(Mg, W) co-doped BaTiO$_3$ perovskite (1 Mg and 1 W on Ti sites per 8 f.u.), lowest-energy configuration found, zero stress, space group Cm, pseudocubic axes with a ≤ b ≤ c by DFT (LDA) (remark: not checked against measurements; the cell is polar, so this may be a frozen ferroelectric's response; includes local shifts around the defects) => formal-charge ionic polarization 11.8 μC/cm2
hydroxylated α-cristobalite SiO$_2$(101) (4.9 OH/nm², single silanols), etch step (*CH2)Si(CH3)3 + HCl(g) → *CH3 + SiCl(CH3)3(g) (HCl breaking the last Si-C back bond), 1.63 nm² supercell by r²SCAN+rVV10 => highest occupied level of the slab relative to the vacuum level before reaction -7.14 eV, slab LUMO energy vs. vacuum before the reaction step -1.37 eV, vacuum-referenced energy of the slab's highest occupied state after reaction and desorption of any volatile product -7.97 eV, E$_{LUMO}$ of the reacted slab (E$_{vac}$ = 0, any gas product removed) -1.39 eV
a-In-Ga-O (cation ratio In:Ga = 2:1), Ga atom (bonded to 4 O at 1.83 to 1.93 Å), sample 6, generated by quenching, no defect introduced by HSE06 on r²SCAN geometries (remark: such values missed their lab check; a learned potential made the glass) => gallium-71 quadrupolar coupling C_Q 28.3 MHz
amorphous InGaZnO4 (cooled at 3 K/ps), In atom (bonded to 5 O; 3.59 Å from the defect) at an O vacancy holding one H (charge -1; as H on metal; the missing O was bonded to 2 In and 1 Zn; nearest metals In at 1.8 Å, In at 1.9 Å, Zn at 2.2 Å, Ga at 3.3 Å and Zn at 3.5 Å) by LAK on r²SCAN geometries (remark: such values missed their lab check, which had only other elements; a learned potential made the glass; it may ionize in a larger cell; metals trap two of the electrons, and in HSE06 such forms are almost never as stable as charge +1) => ¹¹⁵In nuclear quadrupole coupling constant (C_Q) -98 MHz
silver-doped Hf$_{0.5}$Zr$_{0.5}$O$_2$, monoclinic P21/c polymorph, 6.25% cation-site substitution, 4.69% of O sites vacant as compensation, σ = 0, single SQS configuration, Hf$_{15}$Zr$_{15}$Ag$_2$O$_{61}$ by r²SCAN+rVV10 => mean Bader net atomic charge on silver 0.63 e, mean Bader net atomic charge on hafnium 2.71 e, mean Bader net atomic charge on zirconium 2.67 e, mean Bader net atomic charge on oxygen -1.34 e
O$_3$ on clean diamond(100) with an (2×1) reconstruction of unbuckled dimers, molecularly adsorbed at 0.99 per nm² by r²SCAN+rVV10 (remark: a lower magnetic state wasn't used) => surface deformation energy 0.97 eV, distortion energy of the adsorbate, E$_{dist}$,ads 1.68 eV, interaction term of the adsorption energy, with adsorbate and surface in their deformed geometries -7.72 eV, nonlocal dispersion component of E$_{ads}$ -0.24 eV, ΔZPE_ads 0.10 eV, harmonic wavenumber of the highest-frequency adsorbate mode 1161 1/cm
non-crystalline In–Ga–Zn oxide with [In]:[Ga]:[Zn] = 1:1:2, O atom (bonded to 2 In and 2 Zn; 3.38 Å from the defect) at interstitial H (charge +1; as a hydroxyl; nearest metals Ga at 2.5 Å, In at 2.7 Å, Zn at 2.7 Å, Zn at 2.7 Å and Zn at 2.9 Å) by DFT (r2SCAN) (remark: not checked against measurements; a learned potential made the glass; without the cell's charged background, about 0.2 eV higher per unit of positive charge; with the core hole its sign may differ) => initial-state chemical shift of the O 1s binding energy from its mean in the defect-free film 0.09 eV, O 1s binding energy shift in the initial-state approximation, relative to the same atom without the defect 0.05 eV
wurtzite ZnS with 50% Cd on the cation sublattice, zero stress, single Zn$_{24}$Cd$_{24}$S$_{48}$ SQS, homogeneous polarization switching via the nonpolar h-BN-like phase by DFT (LDA) (remark: not checked against measurements) => polarization switching barrier 271.1 meV per formula unit, end-point energy difference of the switching path (final minus initial) at fixed dopant arrangement 0.2 meV per formula unit, ferroelectric polarization P$_s$ along c, half of the total reversal 2P_s 60.2 μC/cm2
free film of body-centred tetragonal (P42/mnm) ZnO, with H2O at Δμ = -1.5 eV (relative to the free molecule, 0 K), neglecting all but bulk and surface energies by r²SCAN+rVV10 (remark: this method missed its lab check; rough under about 2 nm) => thickness below which it is more stable than the wurtzite (P63mc) phase (at that phase's density) 1.4 nm
SiH$_3$SiH(ads) → SiH$_3$(ads) + SiH(ads) on mixed-terminated (Co/Si) CoSi$_2$(110) by harmonic transition-state theory on r²SCAN+rVV10//rev-vdW-DF2 (remark: the same calculation in rev-vdW-DF2 missed its lab check on barriers; the barrier may be far too high, as the path may not begin at the reactant's lowest pose) => log10(k$_1$/s⁻¹), forward step, T = 200 °C 1.3, log10(k$_1$/s⁻¹), forward step, T = 300 °C 3.5, log10(k$_1$/s⁻¹), forward step, T = 400 °C 5.1, log10 of the backward rate constant in site⁻¹ s⁻¹ at 300 °C and unit coverages 0.4
theta-Al2O3 [C2/m], F on O's site next to a vacancy of O, charge 0, spin 1/2, on the O site with 3 Al at a mean 1.83 Å and the O site with 3 Al at a mean 1.79 Å, about C1 symmetry, nucleus: O with 4 Al at 1.84 to 2.00 Å, 3.21 Å from the atom with the most spin by hybrid DFT (HSE06) => ¹⁷O principal hyperfine coupling constant (smallest in magnitude) -29.8 MHz, ¹⁷O A-tensor eigenvalue of intermediate magnitude -30.0 MHz, largest-magnitude principal value of the ¹⁷O hyperfine tensor -39.9 MHz, core-polarization contribution to the ¹⁷O isotropic hyperfine coupling constant 1.92 MHz
a-Ga-Zn-O (cation ratio Ga:Zn = 2:1), O atom (of a hydroxyl; neighbours Ga at 1.91 Å (which has 5 O), Zn at 1.94 Å (4 O); H at 0.975 Å; 0.97 Å from the defect) at interstitial H (charge +1; as a hydroxyl; nearest metals Zn at 2.3 Å, Ga at 2.4 Å, Ga at 2.9 Å, Zn at 3.0 Å and Ga at 3.1 Å) by LAK on r²SCAN geometries (remark: such values missed their lab check; a learned potential made the glass; includes a lasting rearrangement of the glass) => ¹⁷O quadrupolar coupling constant C_Q 6.95 MHz, EFG asymmetry parameter η 0.80
tungsten [Im$\bar{3}$m, no. 229], Br randomly substituted for W, concentration of 3.0 per 100 host sites, no thermal vibrations, isotropic average by LDA + Kubo-Greenwood on PBEsol geometries (remark: spin-orbit coupling, which is left out, would probably raise it) => ρ$_{res}$ 32.5 μΩ cm, ρ$_{res}$/c (c = defect concentration) 11 μΩ cm per % of sites
hydroxylated monoclinic HfO$_2$($\bar{1}$11), 2.3 terminal and 2.3 bridging OH groups per square nanometre, one impact of a neutral 25 eV Ar atom, incident along the normal, aimed at a point 0.1 Å from the highest Hf atom, on a line that passes 1.78 Å from O 0.7 Å below the top and 0.10 Å from Hf 1.7 Å below the top, slab at 0 K, depths below the host's highest atom, negative above it by r²SCAN molecular dynamics (remark: the total energy wasn't well conserved; one trajectory, not a mean) => potential energy gained by the system at time 39.7 fs 3.51 eV, potential energy gained by the system at time 48.7 fs 3.16 eV, potential energy gained by the system at time 57.7 fs 4.17 eV, potential energy gained by the system at time 98.2 fs 8.61 eV, potential energy gained by the system at time 503.8 fs 4.98 eV
reaction [La(H$_2$O)$_9$]³⁺ + C$_{10}$H$_{12}$N$_2$O$_8$⁴⁻ = [La(C$_{10}$H$_{12}$N$_2$O$_8$)(H$_2$O)$_3$]⁻ + 6 H$_2$O in water, ligand, in any protonation state: ethylenediaminetetraacetate by r²SCAN-D4/SMD//B3LYP-D4 with 12 explicit outer waters (remark: the same calculation in ωB97M-V/SMD missed its lab check; the method's mean absolute error on like measurements is 2.9 log units) => log K for binding at 25 °C 30.0
silicon (100) surface in the 2×1 reconstruction with one fluorine atom bonded to each dimer atom, C atom (in C6H15O3Si; bonded to 2 H, O and C; one of 3 alike) of reacted Si(OEt)4 (split into C6H15FO3Si (with F from the slab, with no bond to the surface) and C2H5O (on Si)), adsorption density 0.85 nm⁻² by PBEsol ΔSCF on r²SCAN+rVV10 geometries (remark: not checked against measurements; other products may be lower) => core-level C 1s binding-energy shift relative to C bonded to 2 H, O and C in gaseous Si(OEt)4 0.01 eV